Simulation summary

crystal, symmetry, system, theory, theoretical minimum direct energy gap [eV]
rhombohedral Ge1 Lu2 Mg1 O6, R3̄, -, ωB97X, 11.46
trigonal Ga1 Ge1 O3, P3̄1m, -3.6% uniaxial strain along [11-20], DFT-PBEsol, 2.536